| Formula | System | Method | Remark | Computed shift in bandgap energy from the undoped to the doped crystal (host-like band edges) [eV] |
|---|---|---|---|---|
| AlAs (F-43m) at a substitutional Ge doping level of 3.4×10²⁰ cm⁻³ (Al-site dopant fraction x = 1.56%) | neutral dopants on a regular lattice, r2SCAN cell of the dopant-free crystal, SOC off | r2SCAN | not checked against measurements | -0.004 |
| cubic SrTiO3 (Pm-3m) doped with Nb on 12.5% of the Ti sites (2.1×10²¹ cm⁻³) | neutral dopants on a regular lattice, r2SCAN cell of the dopant-free crystal, SOC off | r2SCAN | the same calculation in HSE06 missed its lab check; forms that distort the whole host were lower | 0.145 |
| AlAs (F-43m) with S on 3.12% of the As sites (6.8×10²⁰ cm⁻³) | periodic array of neutral dopants, at the undoped r2SCAN lattice, no spin-orbit coupling | TASK on r2SCAN geometries | the same calculation in HSE06 missed its lab check | -0.027 |
| InAlP2 (P-4m2) with Sn on 6.25% of the In sites (6.8×10²⁰ cm⁻³) | ordered alloy, periodic array of neutral dopants, at the undoped r2SCAN lattice, no spin-orbit coupling | LAK on r2SCAN geometries | not checked against measurements; its carriers are neither clearly free nor bound | -0.029 |
| Si3Ge (P-4m2) with a substitutional Te concentration of 1.9×10²⁰/cm³ (0.521% of Si lattice sites) | chemically ordered alloy, supercell of neutral dopants, mm2 dopant site with 2 Si and 2 Ge nearest neighbors, lattice constants from undoped r2SCAN, SOC not included | LAK on r2SCAN geometries | the same calculation in HSE06 missed its lab check; another form is close in energy, and other methods may prefer it | -0.024 |
| silicon (space group Fd-3m) substitutionally doped with vanadium to 3.9×10²⁰ atoms/cm³ (0.781 atomic percent) | neutral dopants on a regular lattice, r2SCAN cell of the dopant-free crystal, SOC off | r2SCAN | not checked against measurements; its carriers are neither clearly free nor bound | 0.048 |
| GaSb (F-43m) with Mg on 3.12% of the Ga sites (5.5×10²⁰ cm⁻³) | periodic array of neutral dopants, at the undoped r2SCAN+rVV10 lattice, no spin-orbit coupling | TASK on r2SCAN geometries | the same calculation in HSE06 missed its lab check | 0.036 |
| F-43m phase of GaP with Te-for-P substitution at 6.25% of the P positions (doping level 1.5×10²¹ cm⁻³) | neutral dopants on a regular lattice, r2SCAN cell of the dopant-free crystal, SOC off | HSE06 on r2SCAN geometries | this method missed its lab check | -0.171 |
| ZnO (P63mc) with P on 1.39% of the Zn sites (5.9×10²⁰ cm⁻³) | periodic array of neutral dopants, at the undoped r2SCAN lattice, site symmetry 3m, no spin-orbit coupling | r2SCAN | the same calculation in HSE06 missed its lab check | -0.108 |
| InSb (F-43m) with Sn on 3.12% of the In sites (4.5×10²⁰ cm⁻³) | periodic array of neutral dopants, at the undoped r2SCAN+rVV10 lattice, no spin-orbit coupling | TASK on r2SCAN geometries | the same calculation in HSE06 missed its lab check | -0.087 |
| α-Ga2O3 (R-3c) with In on 6.25% of the Ga sites (2.6×10²¹ cm⁻³) | periodic array of neutral dopants, at the undoped r2SCAN lattice, no spin-orbit coupling | LAK on r2SCAN geometries | the same calculation in HSE06 missed its lab check | 0.029 |
| InAlP2 (P-4m2) with Be on 6.25% of the Al sites (6.8×10²⁰ cm⁻³) | ordered alloy, periodic array of neutral dopants, at the undoped r2SCAN lattice, no spin-orbit coupling | r2SCAN | the same calculation in HSE06 missed its lab check | -0.010 |
| F-43m phase of ZnSe with Cl-for-Se substitution at 6.25% of the Se positions (doping level 1.4×10²¹ cm⁻³) | neutral dopants on a regular lattice, r2SCAN cell of the dopant-free crystal, SOC off | TASK on r2SCAN geometries | the same calculation in HSE06 missed its lab check | -0.068 |
| ZnO in the P63mc structure containing 5.9×10²⁰ titanium impurities per cubic centimeter on 1.39% of the zinc lattice positions | neutral dopants on a regular lattice, r2SCAN cell of the dopant-free crystal, SOC off | TASK on r2SCAN geometries | the same calculation in HSE06 missed its lab check | -0.036 |